Calculated properties

Cs₂Rb₃KAt₆ in Cm, monoclinic; PBE0 (remark: doubtful: it includes the strain energy of another functional's geometry); energy of mixing from CsK2At3 and CsRb2At3 in the P-3m1 structure 0.854 meV/atom